{"compound": "In12Mn", "space_group": "Im-3", "method": "DFT-PBEsol", "reflectance R at λ = 589 nm [%]": 83.80, "refractive index at 589 nm": 1.798, "k at 589 nm": 6.046, "refractive index at 193 nm": 0.203, "k at 193 nm": 1.864}
{"compound": "W6NiGa", "space_group": "Pm-3", "method": "BEEF-vdW", "reflectance R at λ = 589 nm [%]": 57.99, "refractive index at 589 nm": 3.864, "refractive index at 193 nm": 1.907, "k at 193 nm": 2.882}
{"compound": "WTa2Hf3N6", "space_group": "P3m1", "system": "[11-20] axis strained uniaxially by +1.5%", "method": "DFT-PBEsol", "reflectance R at λ = 589 nm [%]": 41.99, "refractive index at 589 nm": 2.906, "k at 589 nm": 2.186, "refractive index at 193 nm": 2.614, "k at 193 nm": 1.728}
{"compound": "M'-TaLuO4", "space_group": "P2/c", "system": "(010) in-plane biaxial strain of +1.5%", "method": "HSE06+BSE", "reflectance R at λ = 589 nm [%]": 14.12, "refractive index at 589 nm": 2.204}
{"compound": "CuCNSe", "space_group": "P63mc", "method": "HSE06+BSE", "reflectance R at λ = 589 nm [%]": 17.40, "refractive index at 589 nm": 2.431}
{"compound": "MgSiO3 post-perovskite", "space_group": "Cmcm", "system": "(001) in-plane biaxial strain of -2%", "method": "HSE06+BSE", "reflectance R at λ = 589 nm [%]": 8.557, "refractive index at 589 nm": 1.827, "observed": "unstrained MgSiO3 (clinoenstatite): refractive index = 1.66 (at 589 nm, single listed index)"}
{"compound": "tetragonal Cr2B", "system": "[001] axis strained uniaxially by -1%", "method": "DFT-PBEsol", "reflectance R at λ = 589 nm [%]": 60.43, "refractive index at 589 nm": 3.743, "k at 589 nm": 3.917, "refractive index at 193 nm": 1.275, "k at 193 nm": 2.406}
{"compound": "CuLi8", "space_group": "I4/mmm", "method": "DFT-r2SCAN", "reflectance R at λ = 589 nm [%]": 91.79, "refractive index at 589 nm": 0.243, "k at 589 nm": 3.213, "refractive index at 193 nm": 0.445, "k at 193 nm": 0.817}